Computed values

r²SCAN run on Zr2IrAu3 (Amm2) finished: net magnetic moment μ = 0.00 Bohr magnetons per atom
r2SCAN+U run on Ba₃HgMn₂(SO₄)₆ (P312), (112̄0) surface finished: surface energy σ = 0.51 J/m^2
HSE run on MgSiO₃ (Pmma) finished: calculated band gap Eg = 5.83 eV; vs experiment: MgSiO3 (enstatite, Pbca): band gap 8.8 eV (300 K, normal-incidence specular reflectance)
r²SCAN run on Pd₂RhTe₃ (Pnma), (012) surface (remark: perhaps lowered by a distortion) finished: surface energy σ = 0.51 J/m^2
r²SCAN run on Ag₂GaO₃ (P6₃/mcm) finished: net magnetic moment μ = 0.00 Bohr magnetons per atom
r²SCAN run on MgPd₂Al₂ (P4/mbm) finished: mean atomic volume = 15.7 Å³ per atom
r²SCAN run on ScGe (P63/mmc), dilute Ga solute finished: solution energy of Ga = 0.82 eV, solution energy of Ga referenced to its chemical potential at saturation = 1.06 eV, volume change per Ga solute atom = 1.3 Å3, ΔH_sol(saturation) − ΔH_sol(elemental reference) = 0.24 eV
r2SCAN+rVV10 run on InSnNb₂S₄ (P3m1) finished: mean atomic volume = 20.8 Å³ per atom
r2SCAN+rVV10 run on HfTa₃ (Fm3̄m) finished: net magnetic moment μ = 0.00 Bohr magnetons per atom
HSE run on K₄(PO₄)(OH) (P2₁3) finished: calculated minimum vertical gap between the valence and conduction bands = 5.11 eV
LDA run on Sr₂TiGeO₆ (P4/mmm) finished: mass per unit volume = 5.88 g/cm3
r²SCAN run on Ge₁₁O₁₆ (P1) finished: heat of formation = -1.51 eV/atom
r²SCAN run on Hf₃GaC₂ (P3̄m1) finished: modulus of rigidity (G) = 123 GPa, Young's modulus (Y) = 296 GPa
HSE run on Mg3B2N4 (C222) finished: heat of formation = -0.93 eV/atom
r2SCAN+rVV10 run on Ba₂PdO₃ (Immm) finished: modulus of rigidity (G) = 49 GPa, Young's modulus (Y) = 126 GPa
r2SCANh run on FrRb₁₁(OCN)₁₁(SCN) (P1) finished: mean atomic volume = 19.0 Å³ per atom